DFT results

SevenNet-l3i5 (machine-learned potential) gives brookite titanium dioxide(010) (space group No. 61) (9.3 Å thick film) a surface energy γ of 0.78 J/m². When TiO2 (brookite, Pbca) is measured, the mean surface energy is 1 J/m² (calorimetry). SevenNet-0 (machine-learned potential) predicts that tetragonal BiCuSeO(100) (space group No. 129) (7.8 Å thick film) has a surface energy γ of 0.33 J/m². PET-OMat-S (machine-learned potential) gives orthorhombic MnCoPd2(110) (space group No. 47) (8.9 Å thick film) a surface energy γ of 1.43 J/m². PET-OMat-S (machine-learned potential) gives rhombohedral HfZrSe4(11-20) (space group No. 166) (7.4 Å thick film) a surface energy γ of 0.22 J/m². PET-MAD-S 1.6 (machine-learned potential) gives rock-salt tin selenide(001) (17.8 Å thick film) a surface energy γ of 0.11 J/m². EAM (force field) predicts that fcc nickel(111) (17.8 Å thick film) has a surface energy γ of 1.44 J/m². As measured, Ni (Fm-3m) has a mean surface energy of 2.28 J/m² (crystal-vapor). r2SCAN meta-GGA predicts that cubic tellurium(001) (space group No. 221) (9.6 Å thick film) (remark: doubtful: it includes the strain energy of another functional's geometry) has a surface energy γ of 0.17 J/m². optB88-vdW predicts that MnP-type zirconium monotelluride(100) (14.8 Å thick film) (remark: doubtful: it includes the strain energy of another functional's geometry) has a surface energy γ of 1.43 J/m². GGA-PBEsol predicts that cubic zirconium dodecaboride(001) (space group No. 225) (7.4 Å thick film) has a surface energy γ of 4.03 J/m². GGA-PBEsol predicts that the (110) surface of B2 RuAl (space group Pm-3m) (6.4 Å film) (remark: doubtful: it includes the strain energy of another functional's geometry) has a surface energy γ of 2.53 J/m². r2SCAN meta-GGA gives hexagonal CaCdGeP2(11-20) (space group No. 186) (5.9 Å thick film) (remark: doubtful: it includes the strain energy of another functional's geometry) a surface energy γ of 0.73 J/m². PET-OMAD-S (machine-learned potential) predicts that tetragonal PdPb2(101) (space group No. 140) (4.4 Å thick film) has a surface energy γ of 0.56 J/m².